DFT results

Calculations on the Zr_Hf defect in monoclinic HfO2 with DD-RSH-CAM (remark: this charge state isn't settled) yield a distance from the Zr atom to its nearest neighbour, O (charge +2) of 2.04 Å, a displacement of the Zr atom from the lattice site (charge +2) of 0.21 Å, a distance from the Zr atom to its nearest neighbour, O (charge 0) of 2.03 Å, a displacement of the Zr atom from the lattice site (charge 0) of 0.01 Å, a distance from the Zr atom to its nearest neighbour, O (charge -1) of 2.11 Å and a displacement of the Zr atom from the lattice site (charge -1) of 0.07 Å.
With DD-RSH-CAM, we obtain for the Zr_Be defect in wurtzite BeO a distance from the Zr atom to its nearest neighbour, O (charge -1) of 2.02 Å, a displacement of the Zr atom from the lattice site (charge -1) of 0.52 Å, a distance from the Zr atom to its nearest neighbour, O (charge -2) of 2.05 Å, a displacement of the Zr atom from the lattice site (charge -2) of 0.54 Å, a distance from the Zr atom to its nearest neighbour, O (charge -4) of 2.01 Å and a displacement of the Zr atom from the lattice site (charge -4) of 0.38 Å.